Calculated properties

Task: estimate the DFT (LDA) result for YIn3O6 (R3) (remark: doubtful).
Answer: hole effective mass (harmonic mean over directions) 3.019 m_e

Task: estimate the DFT (PBE) result for SnCdO3 (R32, No. 155) (+0.8% biaxial strain parallel to (11-20)) (remark: doubtful).
Answer: hole effective mass (harmonic mean over directions) 1.662 m_e

Q: What does DFT (LDA) give for InYAg2Se4 (I-4, No. 82) (remark: doubtful)?
A: The hole effective mass (harmonic mean over directions) is 0.800 m_e.

Task: estimate the optB88-vdW result for Mg3SSe2 (P3m1, No. 156).
Answer: hole effective mass (harmonic mean over directions) 0.599 m_e

Q: What does DFT (PBEsol) give for a sheet of Sc2Te3 (uniaxial strain ε_xx = +2%, x ∥ shortest lattice vector)?
A: The hole effective mass (harmonic mean over directions) is 0.153 m_e, the strain energy is 1.953 meV/atom and the σ_2D (uniaxial, tensile positive) is 1.249 N/m.

Q: What does DFT (r2SCAN) give for CsPbIBr2 (P4/mmm)?
A: The hole effective mass (harmonic mean over directions) is 0.168 m_e.

Q: What does DFT (r2SCAN) give for ZrSi3O8 (P-4m2, No. 115) (remark: doubtful)?
A: The hole effective mass (harmonic mean over directions) is 1.895 m_e.

Q: What does DFT (PBEsol) give for MgO (Fm-3m) (+2% biaxial strain in the (001) plane)?
A: The hole effective mass (harmonic mean over directions) is 0.816 m_e, the strain energy is 6.869 meV/atom and the mean in-plane stress σ_∥ (positive = tensile) is 5.898 GPa.

Q: What does DFT (PBEsol) give for zircon-type VLaO4 ((100) biaxial strain, ε_∥ = +3%, ε_⊥ = 0) (remark: doubtful)?
A: The hole effective mass (harmonic mean over directions) is 1.512 m_e.

Q: What does DFT (PBEsol) give for Ti2HfSr3O9 (Cmmm, No. 65) ((001) biaxial strain, ε_∥ = +2%, ε_⊥ = 0)?
A: The hole effective mass (harmonic mean over directions) is 1.306 m_e, the strain energy is 12.37 meV/atom and the mean in-plane stress σ_∥ (positive = tensile) is 7.871 GPa.

Task: estimate the DFT (PBE) result for TiSi5N8 (R-3m, No. 166).
Answer: hole effective mass (harmonic mean over directions) 0.585 m_e

Q: What does DFT (PBEsol) give for ordered Sn0.25Si0.75O2 (P3m1, No. 156) (remark: doubtful)?
A: The hole effective mass (harmonic mean over directions) is 2.084 m_e.

Q: What does DFT (PBEsol) give for ordered BTa0.5Nb0.5O4 (I-4m2, No. 119) (+1% axial strain in the [110] direction)?
A: The hole effective mass (harmonic mean over directions) is 1.772 m_e.

Task: estimate the DFT (LDA) result for LaYAl2O6 (I-42m) (remark: doubtful).
Answer: hole effective mass (harmonic mean over directions) 1.120 m_e

Q: What does PW91 give for a sheet of ordered MoSe1.75S0.25 (strained -1% along both in-plane axes)?
A: The hole effective mass (harmonic mean over directions) is 0.690 m_e.

Q: What does revPBE give for zinc-blende SiC (+1.5% biaxial strain parallel to (001))?
A: The hole effective mass (harmonic mean over directions) is 0.500 m_e, the strain energy is 5.629 meV/atom and the mean in-plane stress σ_∥ (positive = tensile) is 6.031 GPa.
In the lab, unstrained SiC (3C, F-43m) shows a hole mass of 0.45 m_e.